First-principles data

Compound  Method  Remark  Relative stability of substitutional Si (energy above the lowest-energy Si state there) [eV]  Energy of the Si–vacancy complex on Ir sites above the most stable Si configuration there [eV]
volume diffusion of silicon in iridium  DFT (r2SCAN)  this method missed its lab check  0.00  1.51